Crystal	Case	Method	Remark	Result
CpH adsorbed on Al-terminated D023-ZrAl3(110)	-	rev-vdW-DF2	-	ΔE$_{ZPE}$ upon adsorption 0.03 eV; total net Bader charge summed over the adsorbate atoms -1.08 e; ΔΦ upon adsorption (1 adsorbate per 1.47 nm²) 0.03 eV; largest harmonic frequency of the adsorbed species 3111 1/cm
CH$_{3}$CHNCH$_{3}$ on (010)-oriented NiSi with a mixed Ni/Si terminating layer (crystal axes chosen so that b < a < c)	-	rev-vdW-DF2	-	ΔE$_{ZPE}$ upon adsorption 0.07 eV; total net Bader charge summed over the adsorbate atoms -1.24 e; ΔΦ upon adsorption (1 adsorbate per 1.16 nm²) -0.63 eV; largest harmonic frequency of the adsorbed species 2999 1/cm
AlH(CH$_{3}$)F adsorbed on RuAl(110) exposing both Al and Ru atoms	-	rev-vdW-DF2	some starts fell apart, so it may be short-lived	ΔE$_{ZPE}$ upon adsorption 0.02 eV; total net Bader charge summed over the adsorbate atoms 0.09 e; ΔΦ upon adsorption (1 adsorbate per 1.01 nm²) 0.02 eV; largest harmonic frequency of the adsorbed species 3017 1/cm
Al(CH3CH(CH2)CH3)2(iPr-amd) adsorbed on Al/Cu-terminated η2-CuAl(001) (axes b < c < a)	iPr-amd: N,N'-diisopropylacetamidinate	rev-vdW-DF2	some starts fell apart, so it may be short-lived	ΔE$_{ZPE}$ upon adsorption -0.01 eV; total net Bader charge summed over the adsorbate atoms -1.72 e; ΔΦ upon adsorption (1 adsorbate per 1.48 nm²) -0.42 eV; largest harmonic frequency of the adsorbed species 3023 1/cm
AlH2(N(CH3)2) adsorbed on Al/Cu-terminated θ-CuAl2(101)	-	rev-vdW-DF2	-	ΔE$_{ZPE}$ upon adsorption 0.04 eV; total net Bader charge summed over the adsorbate atoms -0.31 e; ΔΦ upon adsorption (1 adsorbate per 1.41 nm²) -0.36 eV; largest harmonic frequency of the adsorbed species 3000 1/cm
Ir(CH2CHCH2)3 adsorbed on Ir(100)	-	rev-vdW-DF2	-	ΔE$_{ZPE}$ upon adsorption -0.06 eV; total net Bader charge summed over the adsorbate atoms 0.23 e; ΔΦ upon adsorption (1 adsorbate per 1.86 nm²) -1.53 eV; largest harmonic frequency of the adsorbed species 3117 1/cm